First-principles data

## EuCo2Al9 (P6/mmm), at 10 GPa
PBE results
remark: doubtful
D(E) averaged from about 0.4 eV below to about 0.4 eV above EF: 0.466 states/eV per atom
electron spin polarization in an energy window around EF: 56.76 %